We ran PBE+D3(BJ) on montroydite (HgO) (+2.25% shear, axes [001] and [100]) (remark: doubtful) and found that its static dielectric constant is 11.7. Measurements on unstrained HgO (red, Pnma) find a static permittivity of 12.6 (298 K, at 100 kHz). We ran r2SCAN+rVV10 on orthorhombic Mo1 Nb1 Re1 S8 W1 [Pmm2, No. 25] (+2% biaxial strain parallel to (010), zero out-of-plane strain) and found that its density of states within about 0.4 eV of the Fermi level is 0.305 states/eV per atom.